Calculated properties

ωB97M-V with measured sublimation enthalpies gives the formation of solid tungsten from WF6(g) and 3/2 (CH3)3CNH2(g) with evolution of 9/8 CH3C(CH2)CH3(g), 3/2 HCN(g) and 6 HF(g) (remark: this method missed its lab check) a reaction enthalpy at 298 K of 5.79 eV.

G0W0@ωB97X-D3(BJ)//ωB97X-D3(BJ) gives gaseous InBr3(PMe3) (name: tribromo(trimethylphosphine)indium) (remark: not checked against measurements) a binding energy of occupied level 2 (counted from the highest, with levels of like energy grouped) of 10.0 eV, a binding energy of occupied level 3 (counted from the highest, with levels of like energy grouped) of 10.1 eV, a binding energy of occupied level 4 (counted from the highest, with levels of like energy grouped) of 11.3 eV, a binding energy of occupied level 5 (counted from the highest, with levels of like energy grouped) of 13.4 eV, a binding energy of occupied level 6 (counted from the highest, with levels of like energy grouped) of 14.0 eV and a binding energy of occupied level 7 (counted from the highest, with levels of like energy grouped) of 15.0 eV.

ωB97M-V//ωB97X-D3(BJ) predicts that the gas-phase dissociative ionization e⁻ + TaCl3(OiPr)2 → TaCl2(OiPr)2 + Cl⁺ + 2 e⁻ (remark: not checked against measurements) has a thermochemical threshold energy at 0 K of 17.14 eV.

RPBE gives cluster of 6 Pd atoms on Pt(111) (most favorable adsorption geometry found, cluster unreacted with the surface) (remark: the same calculation in r2SCAN+rVV10 missed its lab check; this method wrongly makes the bulk metal magnetic) an energy per atom relative to the bulk metal of 0.25 eV.

PBEsol (partly with r²SCAN force constants) + T-matrix and Boltzmann transport predicts that a Ca atom occupying a C lattice site in 4H-silicon carbide (4H structure, Ca displaced from the hexagonal carbon site on relaxation, defect charge +2, 1×10²⁰ defects per cm³, excluding scattering by free carriers) (remark: the same calculation in r2SCAN missed its lab check on dopants that give free carriers; rough, as its electronic state depends on the k-points) has a mean phonon-defect scattering rate from the mass change alone (2 THz) of 0.087 ns⁻¹, a mean phonon-defect scattering rate from the mass change alone (3 THz) of 0.49 ns⁻¹, a mean phonon-defect scattering rate from the mass change alone (4 THz) of 1.9 ns⁻¹, a mean phonon-defect scattering rate from the mass change alone (6 THz) of 18 ns⁻¹, a mean phonon-defect scattering rate from the mass change alone (8 THz) of 65 ns⁻¹ and a mean phonon-defect scattering rate from the mass change alone (12 THz) of 28 ns⁻¹.

B2GP-PLYP-D3(BJ)//ωB97X-D3(BJ) predicts that gaseous Pt(vtms)(CO)2 (name: dicarbonyl(vinyltrimethylsilane)platinum) (remark: not checked against measurements) has a vertical ionization energy of 8.98 eV, an adiabatic ionization energy of 8.24 eV, a vertical electron affinity of 0.31 eV, an adiabatic electron affinity of 0.53 eV and an anion vertical detachment energy of 0.66 eV.

HSE06 hybrid DFT gives a Mg–C defect pair (Mg_Hf–C_O) in monoclinic hafnium oxide (space group P2_1/c, #14) (charge 0, spin 1, on the O site with 3 Hf at a mean 2.08 Å, about C1 symmetry, nucleus: O with 3 Hf at 2.02 to 2.11 Å, 2.73 Å from the atom with the most spin) (remark: the ground state is unsure) a principal ¹⁷O hyperfine value (smallest in size) of -5.42 MHz, a principal ¹⁷O hyperfine value (middle in size) of -5.53 MHz, a principal ¹⁷O hyperfine value (largest in size) of -14.8 MHz and a core-polarization part of the isotropic ¹⁷O hyperfine coupling of 2.31 MHz.

HSE06 hybrid DFT predicts that vacant O site near the boundary between Al2SiO5 and GaN(0001) (0.8 Å into the amorphous Al2SiO5 from interface 1, the Ga face, (0001), of GaN against Al2SiO5, total charge +2, reaction: H in the O vacancy + H on a nearby anion → the vacancy + H2) (remark: one path at one site in one model; not checked against measurements) has a reverse barrier of 0.42 eV.

optB88-vdW on rev-vdW-DF2 geometries predicts that an ordered monolayer of the amine C6H7N (R-NH2 → RNH2*, R = phenyl) on bare AlN(10-10) (2.59 molecules per nm², 2 per cell) (remark: this kind of calculation missed its lab check; such changes were mostly too negative; protons moved, so the layer isn't quite the equation's product) has a change in work function on coating (the step in the vacuum level, with no band bending) of -0.84 eV.

rev-vdW-DF2 gives the band of the rock of CH2 bonded to two C (the highest in wavenumber of 5 such; one mode per cell) at the reacting site after the step O-H* + Ir(EtCp)(cod) → O-Ir(cod)* + EtCpH (cod = 1,5-cyclooctadiene) on α-cristobalite SiO2(101) with a single-silanol density of 4.9 nm⁻² (in-plane cell area of 1.6 nm²) (remark: not checked against measurements; the product may have lower forms) an infrared intensity (per cell, field normal to the surface) of 1.3 km/mol.

r²SCAN+rVV10 gives a neutral Se atom on P's site in (2×4) mixed-dimer phase of the bare InP(001) surface (A = 2.77 nm² per surface cell) (remark: the reference's carrier lies at the surface, so it depends on that one's depth) a mean length of the Se atom's bonds to the host (in the top atomic layer) of 2.72 Å, a mean length of the Se atom's bonds to the host (in the third atomic layer) of 2.73 Å, a mean length of the Se atom's bonds to the host (in the fifth atomic layer) of 2.71 Å and a mean length of the Se atom's bonds to the host (in the seventh atomic layer) of 2.74 Å.

DFT-LDA gives a bilayer of GaSe-type Ga2SSe (S-Ga-Ga-Se from the bottom) on PtSe2 sliding from AbC AbbA to AbC BccB stacking (sites lettered from the bottom, anions in capitals, strained to a common lattice) (remark: not checked against measurements; the LDA lacks long-range dispersion) an interlayer binding energy (in AbC AbbA stacking) of 10.71 meV/Å².

r²SCAN+rVV10//rev-vdW-DF2 predicts that H2O2(ad) → 2 OH(ad) on Mo(110) (CO precoverage: 12.5 nm⁻²) (in-plane cell area 1.12 nm²) (remark: not checked against measurements) has a reaction energy (each species adsorbed separately) of -5.40 eV.

rev-vdW-DF2 predicts that Ir(hfac)(CO)2 adsorbed on Ir(211) precovered with 1.1 hfac per nm² (1.82 nm² cell, hfac: hexafluoroacetylacetonate) (remark: this method missed its lab check on clean surfaces; an adsorbed state may be short-lived) has a change in adsorption energy from the clean surface (positive if weaker) of 0.28 eV.

HSE06 hybrid DFT gives a H–La defect pair (H_i–La_Zr) in HZO (space group Pc, #7) (polar orthorhombic phase, Hf and Zr in alternate (001) planes, charge -1, spin 1/2, about C1 symmetry, nucleus: O with 2 Hf at 2.13 to 2.19 Å and 2 Zr at 2.14 to 2.18 Å, 2.18 Å from the atom with the most spin) (remark: this charge is never the stable one) an isotropic ¹⁷O hyperfine coupling a of -2.31 MHz, an axial ¹⁷O hyperfine coupling b (A∥ = a + 2b) of -6.45 MHz, a quadrupole coupling eQVzz/h of ¹⁷O of -0.93 MHz, a field-gradient asymmetry η of 0.80, a net spin on the atom (in its Voronoi cell) of 0.078 electrons and a net p spin on the atom (in its PAW sphere) of 0.019 electrons.

one-shot HSE06 on r²SCAN+rVV10 orbitals and geometries gives a free-standing (101) film of 8 cation layers cut from tetragonal (P42/nmc) ZrO2 (indexed on a 3.6 × 3.6 × 5.2 Å cell, with 4 × (O replaced by 2 F) on each face per 45 Å² cell) (remark: not checked against measurements; it may have no barrier to the lower form; only metastable) an energy relative to the bulk monoclinic (P21/c) phase and free HF and H2O at 0 K of -57.8 meV per cation and a change in ionisation energy from the bare film (from the bulk band edge, mean of both faces) of 1.19 eV.